DFT results

formula & system & theory & remark & reaction energy for chemisorption from the gas, with reaction at the surface (negative = exothermic) [eV] \\
\hline
O2/H:4H-SiC(000-1), with each top-layer C bonded to a single H & coverage 1.02 per nm², reacted: O2H (with H from the surface, on C) & r2SCAN+rVV10 & not checked against measurements; other products may be lower & -0.27 \\
SiMe3Cl adsorbed on GaN(10-10), with one F on each top Ga and one H on each top N & coverage 1.01 per nm², reacted: split into SiC3H9F (with F from the surface, unbound) and Cl (on Ga), 1 Si-Cl bond opened & rev-vdW-DF2//r2SCAN+rVV10 & not checked against measurements; other products may be lower & -1.32 \\
O3 on the unpassivated, W-terminated (0001) surface of WC & coverage 1.14 per nm², reacted: split into 3 × O (on W), 2 O-O bonds opened & r2SCAN+rVV10 & this method missed its lab check & -16.59 \\
MoOCl4 adsorbate on a bare germanium (100) substrate, p(2×2) buckled-dimer surface & coverage 0.78 per nm², reacted: split into MoOCl3 (on Ge) and Cl (on Ge), 1 Mo-Cl bond opened & HSE06-D3//r2SCAN+rVV10 & the same calculation in r2SCAN+rVV10 missed its lab check; other products may be lower & -3.36 \\
ClF3 on aminated monoclinic HfO2(001) bearing 3.8 nm⁻² bridging NH2 and 3.8 nm⁻² bridging OH & coverage 0.95 per nm², reacted: split into FCl (unbound) and 2 × F (on Hf), 2 Cl-F bonds opened & rev-vdW-DF2//r2SCAN+rVV10 & not checked against measurements; the surface is metastable, as it has a lower form; other products may be lower & -3.29 \\
NF3 adsorbed on Si(110), with one H on each top Si atom & coverage 0.80 per nm², reacted: split into NHF2 (with H from the surface, unbound) and F (on Si), 1 F-N bond opened & rev-vdW-DF2//r2SCAN+rVV10 & not checked against measurements; other products may be lower & -3.14 \\